Computed values

Within PET-MAD-S 1.6 (machine-learned potential), Hf2CuAl3 in Cm, monoclinic ((001) plane strained biaxially by -3%, remaining dimensions unchanged) is found to have a strain energy of 32.23 meV per atom and a mean in-plane normal stress in the tension-positive convention of -11.10 GPa.
BiSb3Se3Te3 in R3m was studied in PBE+D3(BJ), where its unit cell dimension a equals 4.179 angstrom, its cell parameter along the c axis equals 57.89 angstrom, its density ρ equals 6.793 g/cm^3, its average nearest-neighbor distance ⟨d_NN⟩ equals 2.951 angstrom, its shortest Sb nearest-neighbour distance equals 2.841 angstrom and its largest Sb–ligand distance in the first coordination shell equals 3.164 angstrom.